crystal, symmetry, case, functional, electron affinity [eV], experiment
double perovskite Ba2YNbO6, -, "(110) surface plane, 11.9-Å-thick slab", r2SCAN, 2.44, -
Ta3N5, Cmcm, "(001) surface, 10.3 Å film", PBE, 3.59, -
trigonal ordered Sn0.25Si0.75, "P3m1, No. 156", "(11-20) surface plane, H-capped slab of thickness 8.1 Å", LDA, 3.42, -
monoclinic YNbO4, "P2/c, No. 13", "(001) surface plane, 7.9-Å-thick slab", SCAN, 3.54, -
rhombohedral GeTe, -, "(11-20) surface plane, 8.3-Å-thick slab", PBEsol, 4.10, "GeTe (R3m): electron affinity = 4.2 eV (2e+20 carriers per cm³, from Al-Al2O3-GeTe junction, tunnelling)"
tetragonal Ga3PAs2, "I-4m2, No. 119", "(100) surface plane, 5.9-Å-thick slab", r2SCAN+D3(BJ), 4.88, -
WMo2S6, Cm, "sheet, 1 layer", HSE06@PBE, 3.62, -
SiO2, -, "slab cut parallel to the (110) plane, about 12 Å thick, with sulfur in place of the outermost oxygen", HSE06@PBE, 3.62, -
rhombohedral ordered Ba0.5Ca0.5F2, "R-3m, No. 166", "(11-20) surface plane, 8.3-Å-thick slab", PW91, 1.01, -
rhombohedral Y3AlN4, "R-3m, No. 166", "(11-20) surface plane, 6.7-Å-thick slab", PBEsol, 1.92, -
hexagonal K3P, "P63/mmc, No. 194", "(10-11) surface plane, 8.9-Å-thick slab", PBEsol, 2.12, -
orthorhombic YIrC2, "Amm2, No. 38", "(110) surface plane, 8.5-Å-thick slab", PBE, 3.38, -
Sn2ZrPtS4Se4, -, 2D slab, PBEsol, 5.29, -
orthorhombic ordered Sn0.5Si0.5O2, "Cmmm, No. 65", "(010) surface plane, 12.9-Å-thick slab", PW91, 5.78, -
MgSiN2, R3m, "(11-20) surface, 4.6 Å film", PBE+D3(BJ), 3.77, -
trigonal In2GaAs3, "P3m1, No. 156", "(11-20) surface plane, 6.4-Å-thick slab", HSE06, 4.30, -